First-principles data

- amorphous 1:1:2 indium-gallium-zinc oxide, In atom (neighbours O at 1.99, 2.10, 2.13, 2.14 and 2.16 Å; nearest metal Zn at 3.03 Å; 4.24 Å from the defect) at interstitial H (charge 0; as H on metal; nearest metals Zn at 1.7 Å, In at 2.2 Å, Zn at 2.4 Å, Zn at 2.6 Å and Zn at 3.2 Å): r2SCAN meta-GGA (remark: a learned potential made the glass; the structure isn't a minimum in HSE06; this method's Ga and In couplings were 30 to 70% too small in two measured radicals; the isotropic part lacks core polarization; this form is never the stable one in HSE06) isotropic ¹¹⁵In hyperfine coupling -25.3 MHz, principal ¹¹⁵In hyperfine value (smallest in size) -22.1 MHz, principal ¹¹⁵In hyperfine value (middle in size) -26.5 MHz, principal ¹¹⁵In hyperfine value (largest in size) -27.3 MHz
- acid dissociation [FeF$_{2}$(H$_{2}$O)$_{4}$]⁺ ⇌ [FeF$_{2}$(OH)(H$_{2}$O)$_{3}$] + H⁺ in water: PBE0-D3(BJ)/SMD//B3LYP-D4 with no outer waters and a literature proton hydration energy (remark: the same calculation in ωB97M-V/SMD missed its lab check; the method's mean absolute error on like measurements is 4.1 log units) pKa at 25 °C 4.1
- metal-ferroelectric-metal stack of (111)-oriented Pca2_1 ZrO$_{2}$ and Si-terminated CoSi$_{2}$(111) at zero bias, 6 cation planes thick, fluorite-type CoSi2 strained to fit the film, abrupt single-domain model, polarization counted from cubic fluorite, at the interface that the polarization points toward: r2SCAN+rVV10 (remark: not checked against measurements) distance from the film's outermost cations to the electrode's first plane 2.53 Å, buckling of the electrode's first plane 0.18 Å, Bader charge of the nearer half of the electrode 0.45 e/nm², mean Bader charge of the film's outermost O -1.42 e, greatest height of the film's O beyond its outermost cations 0.92 Å
- dissociation of an isolated SbBr$_{2}$(NH$_{2}$) molecule into SbBr(NH$_{2}$) and Br⁻ upon capture of a free electron: CCSD(T)//ωB97X-D3(BJ) (remark: not checked against measurements) thermochemical threshold energy at 0 K -0.40 eV
- near-interface Si dangling bond with three C back-bonds at SiO$_{2}$/4H-SiC(1$\bar{1}$00), 0.2 Å into the 4H-SiC from interface 1, total charge 0, reaction: Si• + H2 → Si-H + H: HISS (remark: one path at one site in one model; the end was held apart, and is no minimum; a doubtful saddle; no saddle lies above both ends; the same calculation in HSE06 missed its lab check) reverse barrier 0.00 eV
- H_S in free-standing monolayer 1T-HfS$_{2}$: rev-vdW-DF2 most stable charge with Fermi level in mid gap 1 e
- 5-fold site on the ScF$_{3}$(100) surface, ligand transfer F* + BCl3 → Cl* + BFCl2, which hands Cl to a top Sc atom (originally bonded to 5 F), 1.62 nm² cell: transition-state theory on ωB97M-V//r2SCAN+rVV10 (remark: r2SCAN+rVV10 missed its lab check on barriers; a higher saddle may lie on the way; a lower path may exist; the products lie above the transition state; the saddle covers only a later part of the step) log10 of the rate constant of crossing the barrier in s⁻¹ (from the adsorbed state, 150 °C) 9.9, log10 of the rate constant of crossing the barrier in s⁻¹ (from the adsorbed state, 250 °C) 10.5, log10 of the rate constant of crossing the barrier in s⁻¹ (from the adsorbed state, 350 °C) 10.9
- AlN(10$\bar{1}$0) with NH$_{2}$ and H coadsorbed one per site on all first-layer Al and N atoms respectively, band of the rock of CH3 bonded to N (mixed with the antisymmetric N-C stretch of CH3 bonded to N; the 2nd highest in wavenumber of 3 such; 10 modes per cell) at the reacting site after the step N-H* + Hf(NMe2)4 → N-Hf(NMe2)3* + HNMe2, 0.9 nm² cell: r2SCAN+rVV10 (remark: noisy force constants; the product may have lower forms) harmonic wavenumber of the band's lowest mode 1070 cm-1, harmonic wavenumber of the band's highest mode 1159 cm-1, harmonic wavenumber (as seen by a field normal to the surface) 1121 cm-1, harmonic wavenumber (as seen by a field parallel to the surface) 1127 cm-1